Crystal & Symmetry & Method & Remark & Average In-site bond length (first coordination sphere) [Å] \\
\hline
In2NP & #160 & DFT-PBE & doubtful: the result may have an error that comes from the set-up or the analysis & 2.344 \\